r2SCAN meta-GGA run on Sc2Ga2Al (Fdd2) finished: volume = 18.6 Å³/atom
r2SCAN+rVV10 run on CsEr5S8 (C2/m) finished: volume = 26.0 Å³/atom
r2SCAN+U+rVV10 run on Cs2RbNiCl6 (Fm-3m) finished: volume = 30.4 Å³/atom
r2SCAN+rVV10 run on La4IrTeSe2 (P2/m) finished: volume = 29.7 Å³/atom
r2SCAN meta-GGA run on HfZn5 (Cmmm) finished: volume = 15.4 Å³/atom
r2SCAN+U run on Na3Li3MnCl8 (R-3m) finished: volume = 20.6 Å³/atom
r2SCAN meta-GGA run on Mg2Ga6Sn (Imm2) finished: volume = 20.0 Å³/atom
r2SCAN meta-GGA run on RuRh2Pt9 (P4/mmm) finished: volume = 14.9 Å³/atom
r2SCAN meta-GGA run on NaSrPd4 (F-43m) finished: volume = 19.0 Å³/atom
r2SCAN+rVV10 run on C10H6Cl2O2 (P2_12_12_1) finished: volume = 10.7 Å³/atom
r2SCAN+U run on Na3Sr2MoO6 (C2/m) finished: volume = 14.2 Å³/atom
r2SCAN+rVV10 run on Fr2Ga2As2Se (C2/m) finished: volume = 31.6 Å³/atom
r2SCAN meta-GGA run on Ca2IrSi2 (P4/mbm) finished: volume = 19.4 Å³/atom
r2SCAN meta-GGA run on Ag4GaAl2 (P3m1) finished: volume = 16.7 Å³/atom
r2SCAN meta-GGA run on BaCu2 (P6/mmm) finished: volume = 24.5 Å³/atom
r2SCAN meta-GGA run on Cu2MnSnSe2S2 (C2) finished: volume = 21.9 Å³/atom